## Ir6TaW [P-6m2]
PET-OMat-S (machine-learned potential) results
remark: without LO-TO splitting
top zone-centre optical mode: 202 1/cm